Calculated properties

Within r2SCAN+U, LiMo3O8 (C2/m) is found to have an electron density of states mass of 2.8 m_e, an effective density of conduction states at 300 K of 1.2e+20 per cm³, a distance to the next conduction band of its spin of 0.30 eV, a hole mass of 7.4 m_e, a hole density of states mass of 9.7 m_e and an effective density of valence states at 300 K of 7.6e+20 per cm³.

CdGaWO5 (C2/c) was studied in r2SCAN+U, where its electron density of states mass equals 0.28 m_e, its effective density of conduction states at 300 K equals 3.8e+18 per cm³, its distance to the next conduction band of its spin equals 0.90 eV, its distance to the conduction bottom of the other spin equals 0.25 eV, its hole mass equals 1.9 m_e and its hole density of states mass equals 2.5 m_e.

Within DFT-r2SCAN, K2CeSi6O15 (C2/c) is found to have an electron density of states mass of 37 m_e, an effective density of conduction states at 300 K of 5.6e+21 per cm³, a distance to the next conduction band of 0.00 eV, a hole mass of 9.5 m_e, a hole density of states mass of 13 m_e and an effective density of valence states at 300 K of 1.2e+21 per cm³.

C3H6N10O2 (Pc) was studied in r2SCAN+rVV10, where its electron density of states mass equals 11 m_e, its effective density of conduction states at 300 K equals 9.5e+20 per cm³, its distance to the next conduction band equals 0.00 eV, its hole mass equals 11 m_e, its hole density of states mass equals 9.7 m_e and its effective density of valence states at 300 K equals 7.6e+20 per cm³.

Within DFT-r2SCAN, Cd4Be3Si3O12Se (P-43n) is found to have an electron density of states mass of 0.42 m_e, an effective density of conduction states at 300 K of 6.7e+18 per cm³, a distance to the next conduction band of 1.70 eV, a hole mass of 8.4 m_e, a hole density of states mass of 22 m_e and an effective density of valence states at 300 K of 2.5e+21 per cm³.

Within DFT-r2SCAN, Na5V2N5 (C2/m) is found to have an electron density of states mass of 7.4 m_e, an effective density of conduction states at 300 K of 5.1e+20 per cm³, a distance to the next conduction band of 0.01 eV, a hole mass of 1.7 m_e, a hole density of states mass of 8.2 m_e and an effective density of valence states at 300 K of 5.9e+20 per cm³.

Within r2SCAN+rVV10, KGaPaBr6 (P-31c) is found to have an electron density of states mass of 24 m_e, an effective density of conduction states at 300 K of 3e+21 per cm³, a distance to the next conduction band of its spin of 0.00 eV, a distance to the conduction bottom of the other spin of 0.40 eV, a hole density of states mass of 23 m_e and an effective density of valence states at 300 K of 2.8e+21 per cm³.

Nd3WO6(BO3) (P63) was studied in DFT-r2SCAN, where its electron density of states mass equals 3.4 m_e, its effective density of conduction states at 300 K equals 1.6e+20 per cm³, its distance to the next conduction band equals 0.15 eV, its hole mass equals 4.9 m_e, its hole density of states mass equals 10 m_e and its effective density of valence states at 300 K equals 8.3e+20 per cm³.

NbS4 (C2/c) was studied in r2SCAN+rVV10, where its electron density of states mass equals 1.5 m_e, its effective density of conduction states at 300 K equals 4.5e+19 per cm³, its distance to the next conduction band equals 0.11 eV, its hole mass equals 0.93 m_e, its hole density of states mass equals 3.7 m_e and its effective density of valence states at 300 K equals 1.8e+20 per cm³.

Ba2LaAlS5 (Cmc21) was studied in r2SCAN+rVV10, where its electron density of states mass equals 0.62 m_e, its effective density of conduction states at 300 K equals 1.2e+19 per cm³, its distance to the next conduction band equals 0.19 eV, its hole mass equals 1.3 m_e, its hole density of states mass equals 2.2 m_e and its effective density of valence states at 300 K equals 8.4e+19 per cm³.

C12H16CdN2O8 (C2/m) was studied in r2SCAN+rVV10, where its electron density of states mass equals 2.5 m_e, its effective density of conduction states at 300 K equals 9.8e+19 per cm³, its distance to the next conduction band equals 0.24 eV, its hole mass equals 6.8 m_e, its hole density of states mass equals 11 m_e and its effective density of valence states at 300 K equals 8.7e+20 per cm³.

Fr2KGa3F12 (R-3m) was studied in DFT-r2SCAN, where its electron density of states mass equals 0.49 m_e, its effective density of conduction states at 300 K equals 8.5e+18 per cm³, its distance to the next conduction band equals 3.21 eV, its hole mass equals 22 m_e, its hole density of states mass equals 23 m_e and its effective density of valence states at 300 K equals 2.8e+21 per cm³.

Tl5AcS4 (C2/m) was studied in r2SCAN+rVV10, where its electron density of states mass equals 0.94 m_e, its effective density of conduction states at 300 K equals 2.3e+19 per cm³, its distance to the next conduction band equals 0.80 eV, its hole mass equals 0.37 m_e, its hole density of states mass equals 0.51 m_e and its effective density of valence states at 300 K equals 9.1e+18 per cm³.

Within DFT-r2SCAN, CaZnAsF (P4/nmm) is found to have an electron density of states mass of 0.38 m_e, an effective density of conduction states at 300 K of 5.8e+18 per cm³, a distance to the next conduction band of 0.35 eV, a hole mass of 0.46 m_e, a hole density of states mass of 4.8 m_e and an effective density of valence states at 300 K of 2.6e+20 per cm³.

Within r2SCAN+rVV10, C14H9CuN6S (P-1) is found to have an electron density of states mass of 3.3 m_e, an effective density of conduction states at 300 K of 1.5e+20 per cm³, a distance to the next conduction band of 0.04 eV, a hole mass of 4.5 m_e, a hole density of states mass of 4.8 m_e and an effective density of valence states at 300 K of 2.7e+20 per cm³.

kapellasite (Cu3Zn(OH)6Cl2) was studied in r2SCAN+rVV10, where its electron density of states mass equals 6.2 m_e, its effective density of conduction states at 300 K equals 3.8e+20 per cm³, its distance to the next conduction band of its spin equals 0.21 eV, its distance to the conduction bottom of the other spin equals 2.01 eV, its hole mass equals 2.5 m_e and its hole density of states mass equals 2.7 m_e.

C19H24N4O3 (P1) was studied in r2SCAN+rVV10, where its electron density of states mass equals 3.2 m_e, its effective density of conduction states at 300 K equals 1.5e+20 per cm³, its distance to the next conduction band equals 0.75 eV, its hole mass equals 6.5 m_e, its hole density of states mass equals 11 m_e and its effective density of valence states at 300 K equals 9.5e+20 per cm³.

AgCuPO4 (I-4) was studied in DFT-r2SCAN, where its electron density of states mass equals 3.5 m_e, its effective density of conduction states at 300 K equals 1.7e+20 per cm³, its distance to the next conduction band of its spin equals 0.14 eV, its hole mass equals 5.6 m_e, its hole density of states mass equals 12 m_e and its effective density of valence states at 300 K equals 1.1e+21 per cm³.

Cs3Pd2Br7 (I4/mmm) was studied in r2SCAN+rVV10, where its electron density of states mass equals 1.8 m_e, its effective density of conduction states at 300 K equals 6.2e+19 per cm³, its distance to the next conduction band of its spin equals 1.01 eV, its hole mass equals 0.25 m_e, its hole density of states mass equals 1.7 m_e and its effective density of valence states at 300 K equals 5.4e+19 per cm³.

C9H11MnN9O2 (C2/c) was studied in r2SCAN+rVV10, where its electron density of states mass equals 10 m_e, its effective density of conduction states at 300 K equals 8.4e+20 per cm³, its distance to the next conduction band of its spin equals 0.00 eV, its distance to the conduction bottom of the other spin equals 0.09 eV, its hole mass equals 25 m_e and its hole density of states mass equals 8.8 m_e.

In the lab, SnS (orthorhombic, Pnma) shows a hole mass of 0.95 m_e (density-of-states). SnS (P4/nmm) was studied in r2SCAN+rVV10, where its electron density of states mass equals 0.77 m_e, its effective density of conduction states at 300 K equals 1.7e+19 per cm³, its distance to the next conduction band equals 2.80 eV, its hole mass equals 0.61 m_e, its hole density of states mass equals 1.1 m_e and its effective density of valence states at 300 K equals 3e+19 per cm³.

C13H20O6S (P-1) was studied in r2SCAN+rVV10, where its electron density of states mass equals 14 m_e, its effective density of conduction states at 300 K equals 1.3e+21 per cm³, its distance to the next conduction band equals 0.00 eV, its hole density of states mass equals 21 m_e, its effective density of valence states at 300 K equals 2.4e+21 per cm³ and its distance to the next valence band equals 0.00 eV.

Within DFT-r2SCAN, K2InCl5·H2O (Pnma) is found to have an electron density of states mass of 0.54 m_e, an effective density of conduction states at 300 K of 1e+19 per cm³, a distance to the next conduction band of 0.45 eV, a hole mass of 12 m_e, a hole density of states mass of 10 m_e and an effective density of valence states at 300 K of 8.1e+20 per cm³.

Within DFT-r2SCAN, BaSrLaBiO6 (Pc) is found to have an electron density of states mass of 1.3 m_e, an effective density of conduction states at 300 K of 3.9e+19 per cm³, a distance to the next conduction band of 0.00 eV, a hole mass of 6.5 m_e, a hole density of states mass of 8.8 m_e and an effective density of valence states at 300 K of 6.5e+20 per cm³.